{"compound": "LaYAl2O6 (lanthanum yttrium aluminum oxide)", "space_group": "R32", "system": "neutral lanthanum monovacancy, 40-atom cell, μ_i = μ_i(pure element)", "method": "DFT-PBEsol", "remark": "doubtful: it includes the strain energy of another functional's geometry", "defect formation enthalpy ΔH_f [eV]": 13.41}
{"compound": "CsSrBr3", "space_group": "Pnma", "system": "(001) surface, 16.2 Å film", "method": "WC", "conduction band minimum below the vacuum level [eV]": 1.78}
{"compound": "LiCoO2 (lithium cobalt oxide)", "space_group": "P4/mmm", "system": "fluorine incorporated on the oxygen sublattice (next to 2 Co and 4 Li), 25% F doping", "method": "DFT-PBE", "remark": "doubtful", "unit cell dimension a [Å]": 2.864, "unit cell dimension c [Å]": 4.377, "mean dopant–neighbour distance over the 6 closest atoms [Å]": 2.182, "ΔV/V (per-atom volumes) [%]": 9.429}
{"compound": "Al1 Ga1 N5 Sc2 Y1", "space_group": "Cm", "method": "PET-MAD-S 1.6 (machine-learned potential)", "G_VRH [GPa]": 103.5, "Young's modulus E in the Hill approximation [GPa]": 261.6, "maximum zone-centre phonon frequency ω_max of the modelled cell [1/cm]": 701.4, "enthalpy of mixing ΔH_mix from the Cm end members Y3GaAlN5 and Sc3GaAlN5 [meV/atom]": 29.11, "Poisson's ratio ν_H in the Hill approximation": 0.264, "polycrystalline P-wave velocity [km s⁻¹]": 7.930}
{"compound": "NaAlSi (sodium aluminum silicide)", "space_group": "P4/nmm", "system": "neutral interstitial oxygen atom, simulation box of 24 atoms", "method": "rSCAN", "mean density of states in a window of roughly ±0.4 eV centred on E_F [states/eV per atom]": 0.130}
{"compound": "VSnS4", "space_group": "P2/m", "system": "sheet, 2 layers", "method": "DFT (LDA)", "remark": "doubtful: the cells may differ in a second way, such as a distortion that only some of them made, so their differences needn't come from the stated change", "mean density of states in a window of roughly ±0.2 eV centred on E_F [states/eV per atom]": 0.417, "spin polarization P close to the Fermi level [%]": 47.79, "maximum spin magnetic moment on a single atom [μB]": 0.653}
{"compound": "I1 Mo1 P1", "space_group": "P63mc", "system": "nanosheet, thickness 1 layer", "method": "rev-vdW-DF2", "cleaving energy [J/m²]": 0.93}
{"compound": "InAlPAs", "space_group": "Cc", "system": "(010) surface, 12.2 Å film", "method": "HSE06@PBE", "conduction band minimum below the vacuum level [eV]": 3.84}
{"compound": "O4 Si1 Sn1", "space_group": "P2", "method": "SevenNet-l3i5 (machine-learned potential)", "formation energy per atom [eV atom⁻¹]": -2.03}
{"compound": "alpha-LiAlO2", "space_group": "R-3m", "system": "Cd substituting for Al, under +1% of biaxial strain in the (0001) plane ({111} on the underlying cubic axes), 7.69% Cd", "method": "DFT-PBEsol", "unit cell dimension a [Å]": 2.831, "unit cell dimension c [Å]": 14.29, "mean dopant–neighbour distance over the 6 closest atoms [Å]": 2.147, "ΔV/V (per-atom volumes) [%]": 0.952}
{"compound": "L12 NbRu3", "system": "neutral ruthenium monovacancy, simulation box of 32 atoms", "method": "revPBE", "mean density of states in a window of roughly ±0.4 eV centred on E_F [states/eV per atom]": 1.123}
{"compound": "Ni2 S1 Se1(11-20) surface", "space_group": "P-6m2", "system": "3.6 Å thick film", "method": "PET-OMat-S (machine-learned potential)", "E_surf [J/m²]": 0.14}
{"compound": "Ti-W compound TiW3", "space_group": "Cmmm", "system": "(010) slab, 9.0 Å thick film", "method": "DFT-PBE", "remark": "doubtful", "mean density of states in a window of roughly ±0.2 eV centred on E_F [states/eV per atom]": 0.949}
{"compound": "GaS (gallium sulfide)", "system": "nanosheet", "method": "HSE06@PBE", "conduction band minimum below the vacuum level [eV]": 3.34}
{"compound": "ZrWGe2Si2", "space_group": "Amm2", "system": "(010) surface, 9.5 Å film", "method": "r²SCAN+D3(BJ)", "computed band-gap energy [eV]": 0.00}
{"compound": "CdZn4Se5 (cadmium zinc selenide)", "space_group": "R3m", "system": "(11-20) slab, 6.1 Å thick film", "method": "SCAN", "ionization potential [eV]": 5.91}